Formula & System & Theory & Binding energy of occupied level 1 (counted from the highest, with levels of like energy grouped) [eV] \\
\hline
gaseous GaEt & name: ethylgallium & G0W0@ωB97X-D3(BJ)//ωB97X-D3(BJ) & 7.6 \\